Calculated properties

| formula | symmetry | system | theory | remark | hole eff. mass (directional harmonic avg.) [m_e] |
|---|---|---|---|---|---|
| Zr3Si3N8 | R-3m | +0.5% uniaxial deformation along [11-20] | DFT-PBEsol | doubtful | 0.625 |